Computed values

Compound, Space group, Theory, Static k value, experiment
BiMg2O2(PO4), Cmcm, DFT-HSE06, 13.9, -
K2NaInP2, Ibam, DFT-r2SCAN, 11.7, -
Sb2S3, P2_1/m, DFT-PBEsol, 72.5, "Sb2S3 (stibnite, Pnma): static permittivity 180 (along c, 298 K, eps33, at 1 kHz)"
RbHgF3, I4/mcm, DFT-r2SCAN, 11.5, -